First-principles data

## Zr3GeSi2N8 in Pm, No. 6
PET-OMat-S (machine-learned potential) results
Γ-point frequency of the computational cell's topmost phonon branch: 960.2 cm-1

## Cd2As3P in C2, No. 5
r2SCAN results
Γ-point frequency of the computational cell's topmost phonon branch: 363.6 cm-1
energy relative to the composition-weighted average of CdAs2 and CdP2 in their I4122 forms: 11.75 meV atom⁻¹

## Sc2InGa2N5 in Imm2, No. 44
PBEsol results
Γ-point frequency of the computational cell's topmost phonon branch: 628.2 cm-1

## WTeMo2O12 in P4, No. 75
SevenNet-l3i5 (machine-learned potential) results
Γ-point frequency of the computational cell's topmost phonon branch: 1012 cm-1